First-principles data

freestanding ZrO2 membrane with (001) faces and 5 cation layers, derived from the centrosymmetric Pbcn polymorph, pristine surface, indexed using lattice parameters 5.0, 5.6 and 5.2 Å by HSE06 on r2SCAN+rVV10 geometries (remark: this method missed its lab check; the Pbcn crystal isn't quite a minimum; the k-mesh can miss a band edge) => bulk-referenced ionization potential on the side with the higher vacuum level 8.86 eV, depth of the bulk valence band maximum below the lower of the two surface vacuum levels 7.62 eV
gas-phase electron-impact dissociative ionization e + HCOCl → CHCl⁺ + O + 2e by B2GP-PLYP-D3(BJ)//ωB97X-D3(BJ) (remark: not checked against measurements) => thermochemical threshold at 0 K 16.76 eV
a-Al2O3/a-InGaZn4O7 stack, Sn on Zn's site with added H (charge +3; 3.3 Å into the amorphous InGaZn4O7 from the interface; nearest its centre are O at 1.8 Å, Zn at 2.0 Å and O at 2.0 Å) in a stack by PBEsol on HSE06 geometries (remark: atoms' shifts narrowly missed their lab check; one small model of the interface) => defect-induced initial-state ΔEB(O 1s) for one atom at a distance of 1.8 Å from the defect center 1.30 eV, defect-induced initial-state ΔEB(Zn 2p) for one atom at a distance of 2.0 Å from the defect center 0.98 eV, defect-induced initial-state ΔEB(O 1s) for one atom at a distance of 2.0 Å from the defect center 0.84 eV, defect-induced initial-state ΔEB(O 1s) for one atom at a distance of 2.1 Å from the defect center 0.76 eV, defect-induced initial-state ΔEB(Ga 2p) for one atom at a distance of 2.1 Å from the defect center 0.87 eV, defect-induced initial-state ΔEB(O 1s) for one atom at a distance of 2.4 Å from the defect center 1.30 eV
the reaction RhH(PF3)3* → Rh(PF3)3* + H* on Si-terminated MnP-type RhSi(011) (axes b < a < c) by RPBE//rev-vdW-DF2 => activation energy from the adsorbed reactant 0.04 eV
reaction RuCp2(g) + 25 O3(g) → Ru(s) + 10 CO2(g) + 25 O2(g) + 5 H2O(g) by ωB97M(2) with measured sublimation enthalpies (remark: the same calculation in ωB97M-V missed its lab check) => ΔrH(298 K) -100.66 eV
dimerized Ge(100)-(2×1) slab with one Ge–OH and one Ge–H bond per dimer (all Ge–OH on the same side of the row), band of the Mo-Cl stretch of Cl bonded to Mo (mixed with the skeletal bend at Mo bonded to Cl and three O; one mode per cell) at the reacting site after the step O-H* + MoO2Cl2 → O-MoO2Cl* + HCl, computational cell 1.3 nm² in area by DFT-PBEsol (remark: the product may have lower forms) => mean bond distance of the stretching bonds 2.309 Å
an adlayer of CH3O on Sc/Si-terminated ScSi(010) (axes c < a < b), 1.16 nm² cell by optB88-vdW//rev-vdW-DF2 (remark: not checked against measurements) => average formation energy per adsorbate at a coverage of 0.9 nm⁻², relative to gas-phase CH4, H2O and H2 -0.84 eV, average formation energy per adsorbate at a coverage of 2.6 nm⁻², relative to gas-phase CH4, H2O and H2 -0.86 eV
Lu-doped wurtzite Al0.75Sc0.25N with Lu on 12.5% of cation sites, zero stress, single Al30Sc12Lu6N48 SQS, lowest-energy unconstrained switching path found, 48 f.u. reversed by r2SCAN+rVV10 => VTS per cation 23.83 Å^3, ratio of lattice constants c/a at the transition state 1.474, calculated bandgap energy (at the transition state) 2.79 eV
bare NiSi(010), in the setting Pnma, whose b is the shortest axis, inhibitor layer of (dimethylamino)trimethylsilane (bound by SiMe3(NMe2) → SiC5H14N* + ½ H2), 1.13 nm² cell by optB88-vdW//r2SCAN+rVV10 (remark: r2SCAN+rVV10 missed its lab check on layers' densities and losses; another form might fill its gaps; the full layer is bonded otherwise than a lone molecule; the slab has a lower form) => reaction energy per additional molecule on increasing the coverage from 0 to 0.9 nm⁻² -1.51 eV, reaction energy per additional molecule on increasing the coverage from 0.9 to 1.8 nm⁻² -0.36 eV
gas-phase dissociation GaMe(OiPr) → Ga(OiPr) + CH3 by ωB97M-V//ωB97X-D3(BJ) (remark: not checked against measurements) => bond dissociation energy at 0 K 0.84 eV
amorphous In-Zn oxide (In:Zn = 1:2), O atom (bonded to 2 In and 2 Zn; 2.78 Å from the defect) at an O vacancy holding two H (charge +2; as one H on metal and a hydroxyl; the missing O was bonded to 2 In and 2 Zn; nearest metals Zn at 1.9 Å, In at 2.0 Å, In at 2.3 Å, Zn at 3.0 Å and Zn at 3.5 Å) by DFT-r2SCAN (remark: such values missed their lab check; a learned potential made the glass; the sign means little, as η is near 1) => C_Q(¹⁷O) 1.66 MHz, EFG asymmetry parameter η 0.96
gaseous MoO(OEt), name: ethoxooxomolybdenum by binary-encounter-Bethe (BEB) theory on Hartree-Fock orbitals with an ωB97M-V threshold (remark: not checked against measurements; Hartree-Fock's electronic state may differ from DFT's) => k_ion (Maxwellian electrons, kBT = 2 eV) 4.1e-16 m³/s, k_ion (Maxwellian electrons, kBT = 3 eV) 2.6e-15 m³/s, k_ion (Maxwellian electrons, kBT = 5 eV) 1.6e-14 m³/s, k_ion (Maxwellian electrons, kBT = 10 eV) 8e-14 m³/s
trigonal Ta2N in P-31m, No. 162, vacancy-mediated Mn diffusion, Ta-site substitutional–vacancy pair, vacancy also on the Ta site by DFT-r2SCAN (remark: not checked against measurements) => binding energy of the solute–vacancy pair (positive values mean binding) 0.14 eV
adlayer of atomic P on Si-terminated PtSi(011) (axes b < a < c), slab area 1.58 × 10⁻¹⁴ cm² per cell by r2SCAN+rVV10//rev-vdW-DF2 (remark: not checked against measurements) => average formation energy per adsorbate at a coverage of 0.6 nm⁻², relative to gas-phase PH3 and H2 -0.16 eV, average formation energy per adsorbate at a coverage of 2.5 nm⁻², relative to gas-phase PH3 and H2 -0.58 eV, average formation energy per adsorbate at a coverage of 5.1 nm⁻², relative to gas-phase PH3 and H2 -0.56 eV, average formation energy per adsorbate at a coverage of 7.6 nm⁻², relative to gas-phase PH3 and H2 -0.55 eV, average formation energy per adsorbate at a coverage of 10.1 nm⁻², relative to gas-phase PH3 and H2 -0.46 eV
bare AlN(10-10), Si atom (bonded to 2 H and 2 Cl) of intact adsorbed SiH2Cl2, coverage 1.08 per nm² by r2SCAN ΔSCF on r2SCAN+rVV10 geometries (remark: not checked against measurements; at best metastable, as a reacted form is lower; less sure, as electrons probably drifted into a level that the hole pulls down) => Si 2p3/2 CLS (reference: Si bonded to 2 H and 2 Cl in SiH2Cl2 gas) -0.40 eV, electronic relaxation component of the Si 2p3/2 core-electron binding energy (CEBE) shift from Si coordinated by 2 H and 2 Cl in gas-phase SiH2Cl2 -1.63 eV
H-terminated Si(100)-(2×1), one H per dimer atom, etch step (*Si)2(*SiH)GeF + HF(g) → (*Si)(*SiH)GeF2 + *SiH (HF breaking the Ge-Si back bond; Ge in place of the reacting Si atom), periodic surface cell, 1.18 nm² in area by transition-state theory on r2SCAN+rVV10 (remark: this method missed its lab check on barriers) => log10 of the reaction rate per free site (s⁻¹) from the gas at 1 Torr and 25 °C -17.4, log10 of the reaction rate per free site (s⁻¹) from the gas at 1 Torr and 250 °C -8.6, log10 of the reaction rate per free site (s⁻¹) from the gas at 1 Torr and 600 °C -3.8, lg(k/s⁻¹) at 25 °C, reactant already adsorbed -16.3, lg(k/s⁻¹) at 250 °C, reactant already adsorbed -3.9, lg(k/s⁻¹) at 600 °C, reactant already adsorbed 2.8